First-principles data

DFT-r2SCAN run on rhombohedral CdZn3S3Se (R3m) finished: lowest zone-center optical phonon frequency (negative if imaginary) = 65.88 1/cm, κ_l,avg (300 K) = 11.15 W m⁻¹ K⁻¹, lattice thermal conductivity κ_⊥ (normal to c) at room temperature = 11.14 W m⁻¹ K⁻¹, κ_ph ∥ c at room temperature = 11.15 W m⁻¹ K⁻¹, average lattice thermal conductivity of the isotopically pure crystal at room temperature = 11.57 W m⁻¹ K⁻¹
MACE-MPA-0 (machine-learned potential) run on hexagonal Zr4InAl (P-6m2) finished: single-crystal elastic constant C44 = 50.78 GPa, VRH Poisson's ratio = 0.291, polycrystalline P-wave velocity = 5.082 km s⁻¹, polycrystalline transverse sound velocity = 2.760 km s⁻¹, Debye characteristic temperature from elastic data = 330.1 K
MACE-MPA-0 (machine-learned potential) run on VAu4 (I4/mmm), +3% biaxial strain in the (001) plane finished: lowest zone-center optical phonon frequency (negative if imaginary) = 46.45 1/cm
SevenNet-l3i5 (machine-learned potential) run on YMoSi (P4/nmm) finished: lowest zone-center optical phonon frequency (negative if imaginary) = 117.8 1/cm
PET-MAD-S 1.6 (machine-learned potential) run on tetragonal CaRh2ZnSi (I4mm), 5 GPa (remark: without LO-TO splitting) finished: ω_max(Γ) = 398 1/cm
DFT (LDA) run on Sc6Lu2InS3 (C2/m) (remark: doubtful: it includes the strain energy of another functional's geometry) finished: formation enthalpy = -1.09 eV atom⁻¹
DFT-r2SCAN run on rhombohedral Hf2In2N (R-3m), 12 GPa (remark: without LO-TO splitting) finished: ω_max(Γ) = 582 1/cm
DFT-r2SCAN run on MoAs (P4/nmm) finished: electron-phonon resistivity at 300 K = 21.9 uOhm cm
DFT-HSE06 run on SrBi2ZrO6 (R3) finished: calculated band gap = 4.22 eV
PBE0 run on trigonal B3P2Sb (P3m1), (0001)-plane biaxial strain: -0.5% finished: calculated minimum direct band gap = 3.109 eV
MS2 run on WV2B6 (P6/mmm) finished: electronic density of states near the Fermi level (within about 0.2 eV) = 0.406 states/eV per atom
DFT-HSE06 run on orthorhombic BaSr3SnGe3 (Pmm2) finished: electronic density of states near the Fermi level (within about 0.2 eV) = 0.270 states/eV per atom, arithmetic mean of the Voigt and Reuss shear moduli = 25.92 GPa, VRH Young's modulus = 62.95 GPa, VRH Poisson's ratio = 0.214, polycrystalline P-wave velocity = 3.842 km s⁻¹, polycrystalline transverse sound velocity = 2.317 km s⁻¹